Calculations on Pb<sub>2</sub>CaSbBr<sub>2</sub>Cl [P4/mmm] with rev-vdW-DF2 yield a N(E) within ~0.2 eV of E<sub>F</sub> of 0.137 states/eV per atom, a Voigt–Reuss–Hill shear modulus of 13.43 GPa, a Hill-averaged Young's modulus of 35.25 GPa, a C<sub>11</sub> of 73.75 GPa, a C<sub>12</sub> of 12.86 GPa and a C<sub>13</sub> of 9.91 GPa. With r2SCAN, we obtain for Ti2RhSi2 [P4/mbm] a N(E) within ~0.2 eV of E<sub>F</sub> of 0.495 states/eV per atom.